[r2SCAN+U] monoclinic FeGa2GeO6 [C2/c, no. 15]: nearest-neighbour Ga–O distance = 1.81 Å, nearest-neighbour Ge–O distance = 1.85 Å, nearest-neighbour Fe–O distance = 2.07 Å
[r2SCAN] tetragonal Pd5Ag2Sb [I4/mmm, no. 139]: closest Pd–Pd contact distance = 2.77 Å, nearest-neighbour Pd–Sb distance = 2.77 Å, nearest-neighbour Pd–Ag distance = 2.82 Å
[r2SCAN+U] TlRa2Cu2CmO7 [Pmm2]: nearest-neighbour Cu–O distance = 1.96 Å, nearest-neighbour Tl–O distance = 2.11 Å, Cm–O nearest-neighbor distance = 2.46 Å, nearest-neighbour Ra–O distance = 2.71 Å
[r2SCAN] W2AlB [P63/mmc]: nearest-neighbour W–B distance = 2.15 Å, nearest-neighbour W–Al distance = 2.76 Å
[r2SCAN] Ca2RhIn6 [P-3m1]: nearest-neighbour Rh–In distance = 2.71 Å, nearest-neighbour Ca–In distance = 3.34 Å
[r2SCAN] orthorhombic Ca3Au2Si3 [Cmcm, no. 63]: closest Si–Si contact distance = 2.30 Å, nearest-neighbour Au–Si distance = 2.50 Å, nearest-neighbour Ca–Si distance = 3.06 Å, nearest-neighbour Ca–Au distance = 3.08 Å
[r2SCAN] La2RuPd3As4 [P-4m2]: nearest-neighbour Pd–As distance = 2.49 Å, nearest-neighbour Ru–As distance = 2.55 Å, nearest-neighbour La–As distance = 3.32 Å
[r2SCAN] rhombohedral SnSbP2 [R-3m, no. 166]: nearest-neighbour Sn–P distance = 2.79 Å, nearest-neighbour Sb–P distance = 2.80 Å
[r2SCAN+rVV10] cubic Sr3SbBr3 [Pm-3m, no. 221]: nearest-neighbour Sr–Br distance = 3.19 Å, nearest-neighbour Sr–Sb distance = 3.19 Å
[r2SCAN+U] tetragonal ZnFeSnO4 [P4_122, no. 91]: nearest-neighbour Zn–O distance = 1.98 Å, nearest-neighbour Sn–O distance = 2.04 Å, nearest-neighbour Fe–O distance = 2.11 Å
[r2SCAN] rhombohedral Y8CP3Se4 [R-3m, no. 166]: nearest-neighbour Y–C distance = 2.60 Å, nearest-neighbour Y–P distance = 2.76 Å, nearest-neighbour Y–Se distance = 2.91 Å
[r2SCAN] triclinic Na2PbP2O7 [P-1, no. 2]: nearest-neighbour P–O distance = 1.51 Å, nearest-neighbour Pb–O distance = 2.31 Å, nearest-neighbour Na–O distance = 2.34 Å